When the (100) surface of WMoO4 (space group Cmmm) (3.5 Å film) is calculated with PW91, the WF is 5.69 eV. When monoclinic Mg<sub>2</sub>Cd<sub>4</sub>SeTe<sub>5</sub> (space group Cm) is calculated with PBEsol, the cell volume per atom is 32.8 Å³/atom. When cubic MgZrRuGa (space group F-43m) is calculated with PBEsol, the lowest optical phonon frequency at Γ (imaginary shown as negative) is 119.2 cm-1. We ran r2SCAN on a rhombohedral ordered Ga<sub>0.75</sub>Al<sub>0.25</sub>As(11-20) slab (space group R3m) (8.0 Å film) and found that its E<sub>vac</sub> − E<sub>VBM</sub> is 5.32 eV. We ran r2SCAN on Al replacing Sn (AlSn) (next to 6 Se) in a sheet of ordered SnSe<sub>1.5</sub>S<sub>0.5</sub> (1 in 12) and found that its WF is 6.47 eV. When Ni3PtPd2Au2 (space group Fmm2) is calculated with EAM (force field), the bulk modulus B is 166 GPa. We ran PBE on CsK3Pt2C4 (space group P3m1) and found that its cell volume per atom is 26.2 Å³/atom. When a sheet of 2H-SnS2 (space group P-3m1) (4 layers) is calculated with RPBE+D3(BJ), the E<sub>vac</sub> − E<sub>VBM</sub> is 6.80 eV. In the lab, SnS2 (P-3m1) shows an ionisation energy of 6.44 eV (single crystal, 300 K, slight surface contamination, possible band bending, XPS). We ran PBE on a two-dimensional crystal of LiSbSe<sub>2</sub> and found that its calculated E<sub>gap</sub> (HOMO-LUMO) is 0.170 eV. We ran PBE on Nb replacing Ta (NbTa) in tetragonal TaWMo (space group I4mm) (1 in 9) (remark: doubtful: it includes the strain energy of another functional's geometry) and found that its energy of substitution is 0.21 eV. We ran WC on orthorhombic Pt<sub>3</sub>Ge<sub>2</sub> (space group Cmcm) and found that its N(E) within ~0.4 eV of E<sub>F</sub> is 0.386 states/eV per atom. When the (001) surface of monoclinic LaTaO4 (space group P21/c) (11.4 Å film) is calculated with PBEsol (remark: doubtful: it includes the strain energy of another functional's geometry), the specific surface energy is 0.94 J m⁻². When the (010) surface of YGaAl2N4 (space group C2/m) (4.6 Å film) is calculated with PBEsol, the specific surface energy is 2.47 J m⁻². When a monoclinic ordered RuGe<sub>0.5</sub>Si<sub>0.5</sub>(100) slab (space group P2<sub>1</sub>) (14.3 Å film) is calculated with PET-OMat-S (machine-learned potential), the specific surface energy is 1.78 J m⁻². When orthorhombic TiTaO<sub>4</sub> (space group Cmmm) is calculated with optB88-vdW, the magnetization M is 0.10 Bohr magnetons per atom. We ran PBEsol on Si replacing As (SiAs) (site 1 of 4) in monoclinic ordered GaP<sub>0.2</sub>As<sub>0.8</sub> (space group Cm) (1 in 20) (remark: doubtful) and found that its energy of substitution is 1.22 eV. When rhombohedral Li<sub>4</sub>PCl (space group R-3m) is calculated with PBE0@PBE, the calculated E<sub>g</sub> (direct) is 2.147 eV. We ran rev-vdW-DF2 on a tetragonal LaIrGe<sub>3</sub>(100) slab (space group I4mm) (8.9 Å film) (remark: doubtful: it includes the strain energy of another functional's geometry) and found that its specific surface energy is 1.11 J m⁻². We ran PBE on rhombohedral Cs<sub>2</sub>Al<sub>2</sub>SO<sub>3</sub> (space group R-3m) and found that its polycrystalline shear wave velocity is 2.954 km/s and its elastic Debye temperature θ<sub>D</sub> is 355.1 K. We ran r2SCAN on SnCSi4 (space group Cm) and found that its cell volume per atom is 19.6 Å³/atom. We ran PBEsol on a rhombohedral ReRu(10-10) slab (space group R-3m) (5.5 Å film) and found that its N(E) within ~0.2 eV of E<sub>F</sub> is 1.193 states/eV per atom. We ran LDA on O replacing N (ON) (site 1 of 5) in trigonal Ga<sub>5</sub>AlN<sub>5</sub>P (space group P3m1) (20% O) and found that its N(E) within ~0.4 eV of E<sub>F</sub> is 0.143 states/eV per atom. When a two-dimensional crystal of monoclinic La<sub>2</sub>C<sub>2</sub>IBr (space group Cm) (2 layers) is calculated with PBE+D3(BJ) (remark: doubtful), the WF is 4.63 eV. We ran PBE on a neutral Cu vacancy (VCu) in trigonal YCuZnP<sub>2</sub> (space group P3m1) (30-atom cell, from the pure elements) (remark: doubtful: it includes the strain energy of another functional's geometry) and found that its defect formation energy is 0.74 eV. When a hexagonal Mn<sub>3</sub>Sn(0001) slab (space group P6<sub>3</sub>/mmc) (6.5 Å film) is calculated with CHGNet 0.3.0 (machine-learned potential), the specific surface energy is 1.17 J m⁻². We ran r2SCAN on hexagonal InAu<sub>2</sub>Bi (space group P-6m2) and found that its E<sub>form</sub> is -0.14 eV atom⁻¹. We ran PBEsol on a rhombohedral Gd<sub>2</sub>O<sub>3</sub>(0001) slab (space group R-3c) (10.1 Å film) and found that its E<sub>vac</sub> − E<sub>VBM</sub> is 2.85 eV. We ran PW91 on a monoclinic Co<sub>2</sub>SbAsS<sub>2</sub>(001) slab (space group P2<sub>1</sub>) (11.5 Å film) and found that its calculated E<sub>g</sub> (direct) is 0.323 eV. When a (110)-oriented slab of GaBi (about 9 Å thick, with As for the outermost Bi) is calculated with PBE, the electron affinity (EA) is 4.27 eV. We ran PBE on a monoclinic Ag<sub>3</sub>O<sub>4</sub>(010) slab (space group P2<sub>1</sub>/c) (4.6 Å film) and found that its WF is 6.37 eV. We ran PBEsol on monoclinic BaSrSbVO<sub>6</sub> (space group Pm) and found that its cell volume per atom is 16.4 Å³/atom. When a sheet of WVS4 (space group C2/m) (2 layers) is calculated with PBE+D3(BJ), the WF is 5.87 eV.